Calculated properties

formula, space group, case, theory, remark, result
Au3GeSb, P-1, "(010) surface plane, slab thickness = 12.4 Å", r2SCAN, -, work function 4.70 eV
Ni2RuW, I-4m2, "Fe at the Ru position, 1 out of 8", r2SCAN, -, substitution energy 0.45 eV
Sc3Ni7P4, C2/m, "Pt substituting for Ni (site 2 of 4), 1 in 14", LDA, doubtful: it includes the strain energy of another functional's geometry, substitution energy 0.24 eV
AlAu6Pd2, C2/m, "(100) surface plane, slab thickness = 14.1 Å", PBEsol, -, density of states within about 0.2 eV of the Fermi level 0.331 states/eV per atom